DFT results

intermetallic Gd2Au2Sn (P4/mbm) / DFT-r2SCAN / field gradient Vzz (Gd): -9.49 ×10²¹ V/m² / field gradient's asymmetry (Gd): 0.99 / quadrupole coupling size (Gd): 292 MHz / highest NQR line (Gd): 168 MHz / field gradient Vzz (Sn): 2.69 ×10²¹ V/m² / field gradient's asymmetry (Sn): 0.00